Calculated properties

An O atom (bonded to 1 In, 1 Ga and 2 Zn; to 1 In, 1 Ga and 1 Zn without the defect; 3.77 Å from the defect) at interstitial H (charge -1; as a hydroxyl; nearest metals Zn at 2.5 Å, Zn at 2.6 Å, Zn at 2.6 Å, Zn at 2.6 Å and In at 2.7 Å) in amorphous mixed oxide of indium, gallium and zinc in the atomic proportions 1:1:2 was studied in HSE06 on r²SCAN geometries (remark: such values missed their lab check; a learned potential made the glass; it may ionize in a larger cell; metals trap two of the electrons, and in HSE06 such forms are almost never as stable as charge +1; includes a lasting rearrangement of the glass; the sign means little, as η is near 1), where its ¹⁷O C_Q equals -2.45 MHz.
The Si–La complex (Si_Al–La_Al) in alpha-aluminum(III) oxide (charge 0, spin 1/2, about C1 symmetry, nucleus: La with 9 O at 2.09 to 2.97 Å, part of the defect, 2.94 Å from the atom with the most spin) was studied in PBEsol on HSE06 geometries (remark: this charge is never the stable one; the isotropic part lacks core polarization), where its isotropic part of the ¹³⁹La hyperfine tensor equals 58.2 MHz and its anisotropic ¹³⁹La hyperfine coupling constant b (A∥ = a + 2b) equals 4.75 MHz.
Within HSE06 at r²SCAN's lattice, interstitial Li (Li_i) in gallium mononitride (charge +1, C3v symmetry, local vibrational mode: the 2nd highest of 2, in a phonon gap) (remark: its lab check passed, but had no case like this) is found to have a harmonic vibrational wavenumber of 489 cm-1.
InAlP2 in space group P-4m2 doped to 6.8×10²⁰ cm⁻³ with C on the P sublattice (3.12% of sites) (ordered alloy, periodic array of neutral dopants, at the undoped r2SCAN lattice, no spin-orbit coupling) was studied in TASK on r²SCAN geometries (remark: the same calculation in HSE06 missed its lab check; the band edge that is followed isn't the host's outermost in this method), where its computed hole-induced band gap change in the pristine host (jellium model, equal carrier density) equals 0.032 eV.
Within PBE0-D4//rev-vdW-DF2, solid C10H30O11Si8 (SMILES C[Si]1(C)O[Si]2(C)O[Si]3(C)O[Si](C)(C)O[Si]4(C)O[Si](C)(O2)O[Si](C)(O1)O[Si](C)(O3)O4) (molecular crystal, space group Pnna, 8 formula units per primitive cell) (remark: the same calculation in rev-vdW-DF2 missed its lab check on differences between like compounds) is found to have a sublimation energy at 0 K without ZPE of 153.6 kJ mol⁻¹, an enthalpy of sublimation at 298 K, estimated as the static sublimation energy minus 2RT of 148.6 kJ mol⁻¹ and a D4 dispersion correction to the static sublimation energy of 175.3 kJ mol⁻¹.
(0001) cleavage through a layer of substitutional Fe on Ru sites in elemental ruthenium (space group P63/mmc) (3.95 Fe per nm² or 1 per 4 primitive cells of the plane, neutral cell, cut between atomic planes 2.13 Å apart) was studied in r2SCAN meta-GGA (remark: not checked against measurements), where its ideal work of separation to form two relaxed surfaces equals 5.44 J/m^2.
Ir on Si's site in beta-Si3N4 (space group P63/m) (charge +1, no free-carrier scattering, 1e20 defects/cm³) was studied in PBEsol (partly with r²SCAN force constants) + T-matrix and Boltzmann transport (remark: the same calculation in r2SCAN missed its lab check on dopants that give free carriers; the defect's scattering is probably a little low; this method makes the pure crystal's conductivity far too high), where its phonon thermal conductivity normal to the c-axis at 300 K equals 34.8 W m⁻¹ K⁻¹ and its κ_L ∥ c at 300 K equals 66.0 W m⁻¹ K⁻¹.
A C atom (bonded to 3 H and C; one of 2 alike) of intact adsorbed acetylacetone (enol) on bare Si(111) reconstructed 2×2 with adatoms and rest atoms (coverage 0.65 per nm²) was studied in PBEsol ΔSCF on r²SCAN+rVV10 geometries (remark: the real surface's full reconstruction is left out; at best metastable, as a reacted form is lower), where its binding energy E_b of the carbon 1s level with respect to the vacuum level of the surface without adsorbates (calibrated to one measured line) equals 289.31 eV.
the loss of adsorbed cyclo[CCH2CH2CHCHCH2CH2CH] from adsorbed Ir(cyclo[CCH2CH2CHCHCH2CH2CH])(MeCp), leaving adsorbed Ir(MeCp), on Ir(211) was studied in harmonic transition-state theory on optB88-vdW//rev-vdW-DF2 (remark: the same calculation in rev-vdW-DF2 missed its lab check on barriers; an adsorbate's ring lies on the surface, and has nearly left its metal), where its log10 of the forward rate constant in s⁻¹ at 200 °C equals 12.3, its log10 of the forward rate constant in s⁻¹ at 300 °C equals 12.3 and its log10 of the forward rate constant in s⁻¹ at 400 °C equals 12.4.
Within DD-r²SCAN, a Zr-on-Sc substitution (Zr_Sc) in cubic scandium sesquioxide (space group Ia-3) (on the Sc site with 6 O neighbours at a mean 2.12 Å, net spin 1 μB at charge 0 and 0 μB at charge -1) (remark: one charge is never the lowest (negative U)) is found to have a (0/−) acceptor level above the valence band of 5.83 eV and a (0/−) acceptor level below the conduction band of 0.88 eV.
A Zn atom (neighbours O at 1.92, 1.95 and 2.16 Å; H at 1.58 Å; nearest metal Ga at 2.84 Å; 1.58 Å from the defect) at an O vacancy holding one H (charge -1; as H on metal; the missing O was bonded to 2 Ga and 1 Zn; nearest metals Ga at 1.5 Å, Ga at 1.5 Å, Zn at 2.0 Å, Zn at 3.8 Å and In at 3.8 Å) in amorphous InGaZnO4 was studied in r2SCAN meta-GGA (remark: not checked against measurements; a learned potential made the glass; metals trap two of the electrons, and in HSE06 such forms are almost never as stable as charge +1; without the cell's charged background, about 0.2 eV higher per unit of positive charge; with the core hole its sign may differ), where its Zn 1s XPS binding energy shift (initial-state approximation) referenced to the mean of all Zn sites in the defect-free film equals 0.49 eV and its defect-induced initial-state shift in the Zn 1s binding energy of the same atom equals 0.14 eV.
One H2O molecule in amorphous GeO2 (at one cell's bottleneck, centred 2.72 Å from the nearest atom of the undisturbed glass, closest contact H to O 1.99 Å) was studied in rev-vdW-DF2 on r²SCAN+rVV10 geometries (remark: not checked against measurements; a learned potential made the glass; what the saddle joins is unconfirmed; one of the path's saddles is unconfirmed, so the barrier may be too low; a lower path may be missing), where its energy barrier for permeation from the gas phase to the highest saddle point on the most favourable path through the glass equals -0.23 eV and its percolation barrier for diffusion through the glass, measured from the deepest site equals 0.66 eV.
Al/Ru-terminated RuAl(110) with one Ru atom 2.1 Å below the surface replaced by Zr was studied in rev-vdW-DF2 (remark: this method missed its lab check on pure metals), where its E_sub (Zr replacing Ru, solid Zr and Ru as references) equals -0.67 eV and its segregation energy ΔE_seg referenced to a like site 4.2 Å beneath the surface (negative values favour this site) equals -0.99 eV.
Within HSE06 hybrid DFT, an O vacancy near the interface of SiO2 on 4H-SiC(1-100) (0.4 Å into the amorphous SiO2 from interface 1, at a site bonded to 2 Si) (remark: one site in one model) is found to have a total spin moment in charge state +1 of 1 μB, a minimum Si–Si distance across the vacancy (q = +1) of 2.92 Å and a largest atomic Hirshfeld spin population, on Si, charge state +1 of 0.27 μB.
Within binary-encounter-Bethe (BEB) theory on G0W0 levels//ωB97X-D3(BJ), gaseous FeH(CO)2 (name: dicarbonylhydridoiron) (remark: not checked against measurements; a ground state's spin is unsure) is found to have an ionization rate constant K_iz for Maxwellian electrons at T_e = 2 eV of 4.3e-16 m³/s, an ionization rate constant K_iz for Maxwellian electrons at T_e = 3 eV of 2.6e-15 m³/s, an ionization rate constant K_iz for Maxwellian electrons at T_e = 5 eV of 1.4e-14 m³/s and an ionization rate constant K_iz for Maxwellian electrons at T_e = 10 eV of 6.7e-14 m³/s.
Within r²SCAN on r²SCAN+rVV10 geometries, a C atom (in C3H9OSi; bonded to 3 H and C) of the adsorbed product of the step O-H* + SiHMe(OEt)2 → O-SiHMe(OEt)* + EtOH on amorphous SiO2 with 4.1 OH per nm² (coverage 0.69 per nm²) (remark: one small patch, and a learned potential made the glass; the surface is metastable, as it has a lower form; the product may have lower forms) is found to have a ground-state q_Bader(C) of 0.06 e, a net Bader charge of the core-ionized carbon atom, core-hole charge included of -1.12 e and a Bader electrons gained by the adsorbate upon core-hole creation (overestimates the charge transfer) of 0.05.